compound, space group, method, ΔE_mix vs. P63/m Ge3N4 and P63/m Si3N4 [meV per atom]
Si3Ge3N8, "Pm, No. 6", DFT-PBE, 15.38